Relaxed structures from a DFT study of these cases:
- interstitial S in TaN (P-6m2); S takes a site of N and pushes that atom out
- a neutral N vacancy in TaN (P-6m2)
- S trapped at a vacancy of N in TaN (P-6m2)
- a neutral Ta vacancy in TaN (P-6m2)
- S trapped at a vacancy of Ta in TaN (P-6m2)
- S migration by the interstitial mechanism in TaN (P-6m2); at rest S takes a site of N and pushes that atom out

They can include metastable forms, forms that only their symmetry keeps from distorting, and reference structures, such as a clean host or a free molecule. Many lattices were held, and may come from another functional. Learned potentials proposed many of the starting structures, and made any amorphous part.

A supercell (64 N, 1 S and 63 Ta atoms), relaxed in r2SCAN:
128
Lattice="0 0 -11.5559 5.8809 -10.1861 0 -5.8809 -10.1861 0" pbc="T T T"
Ta -2.939 -5.094 -11.555
S -5.48 -10.421 -11.291
N -1.479 -16.12 -10.114
N 1.473 -16.126 -10.119
N -2.943 -13.588 -10.124
N -0.003 -13.58 -10.115
N 2.939 -13.586 -10.119
N -1.467 -11.031 -10.124
N 1.457 -11.033 -10.114
N -2.954 -8.499 -10.123
N 0 -8.489 -10.117
N 2.949 -8.494 -10.119
N -1.468 -5.944 -10.117
N 1.469 -5.943 -10.116
N 0.001 -3.382 -10.123
N -0.004 -18.521 -10.008
N -4.289 -11.107 -10.014
N 4.273 -11.112 -10.007
Ta -1.472 -17.805 -8.658
Ta 1.464 -17.806 -8.657
Ta -0.004 -15.268 -8.666
Ta -1.473 -12.731 -8.671
Ta 1.458 -12.735 -8.665
Ta 4.391 -12.738 -8.657
Ta -2.928 -10.178 -8.654
Ta -0.003 -10.183 -8.669
Ta 2.921 -10.195 -8.658
Ta 5.853 -10.171 -8.719
Ta -1.47 -7.637 -8.669
Ta 1.466 -7.638 -8.668
Ta -2.94 -5.093 -8.668
Ta -0.002 -5.095 -8.669
Ta 2.936 -5.093 -8.669
Ta 1.469 -2.562 -8.654
N -0.005 -18.678 -7.226
N -1.474 -16.124 -7.219
N 1.469 -16.124 -7.219
N -2.942 -13.582 -7.225
N -0.005 -13.579 -7.224
N 2.936 -13.583 -7.219
N -4.424 -11.028 -7.233
N -1.471 -11.034 -7.224
N 1.465 -11.035 -7.219
N 4.41 -11.03 -7.226
N -2.94 -8.485 -7.22
N -0.002 -8.487 -7.224
N 2.935 -8.486 -7.217
N -1.47 -5.943 -7.225
N 1.468 -5.942 -7.224
N -0.004 -3.398 -7.22
Ta 1.469 -17.825 -5.774
Ta -0.001 -15.278 -5.777
Ta 2.939 -15.278 -5.777
Ta -1.471 -12.732 -5.781
Ta 1.469 -12.732 -5.777
Ta -2.944 -10.183 -5.782
Ta -0.001 -10.186 -5.779
Ta 2.939 -10.183 -5.774
Ta 5.878 -10.184 -5.77
Ta -1.471 -7.639 -5.778
Ta 1.47 -7.639 -5.777
Ta 4.407 -7.64 -5.774
Ta -0.001 -5.093 -5.778
Ta 2.94 -5.093 -5.779
Ta -1.471 -2.546 -5.774
Ta 1.466 -2.545 -5.782
N 0.001 -18.678 -4.327
N -1.47 -16.127 -4.337
N 1.47 -16.125 -4.335
N -2.935 -13.586 -4.344
N 0 -13.582 -4.336
N 2.938 -13.583 -4.335
N -4.413 -11.034 -4.34
N -1.464 -11.038 -4.345
N 1.469 -11.037 -4.337
N 4.413 -11.035 -4.326
N -2.939 -8.486 -4.341
N 0.001 -8.488 -4.334
N 2.939 -8.488 -4.335
N -1.47 -5.943 -4.332
N 1.469 -5.944 -4.334
N -0.002 -3.399 -4.341
Ta -1.461 -17.819 -2.888
Ta 1.462 -17.817 -2.891
Ta 0 -15.274 -2.889
Ta -4.395 -12.743 -2.913
Ta -1.463 -12.737 -2.895
Ta 1.466 -12.735 -2.889
Ta 4.399 -12.73 -2.891
Ta -2.924 -10.195 -2.913
Ta 0.006 -10.185 -2.892
Ta 2.939 -10.198 -2.888
Ta -1.469 -7.639 -2.889
Ta 1.471 -7.641 -2.888
Ta -2.939 -5.094 -2.886
Ta 0 -5.095 -2.889
Ta 2.942 -5.099 -2.892
Ta -5.879 -10.187 -2.823
N -4.291 -11.105 -1.605
N 0.002 -18.581 -1.518
N 4.329 -11.086 -1.518
N -1.473 -16.127 -1.438
N 1.472 -16.133 -1.431
N -2.934 -13.594 -1.443
N 0.002 -13.583 -1.44
N 2.945 -13.582 -1.431
N -1.457 -11.035 -1.443
N 1.467 -11.034 -1.439
N -2.952 -8.497 -1.435
N 0.002 -8.491 -1.441
N 2.955 -8.497 -1.432
N -1.469 -5.944 -1.439
N 1.471 -5.944 -1.441
N 0.001 -3.383 -1.434
Ta -1.442 -17.835 0.001
Ta 1.435 -17.836 0.001
Ta -0.001 -15.281 0.001
Ta -4.38 -12.729 -0.02
Ta -1.465 -12.736 -0.004
Ta 1.471 -12.731 0.001
Ta 4.402 -12.699 0.001
Ta -2.929 -10.215 -0.021
Ta 0.01 -10.185 -0.002
Ta 2.964 -10.207 0.001
Ta -1.479 -7.646 -0.002
Ta 1.482 -7.647 -0.001
Ta 0.001 -5.084 -0.002
Ta 2.944 -5.103 -0.002
